Simulation summary

[hybrid DFT (HSE06)] Rb2CoPdCl6 in R-3m: computed minimum direct band gap = 2.28 eV
[r2SCAN+rVV10] Na2BeBr4 in Pnma: me* = 0.35 m_e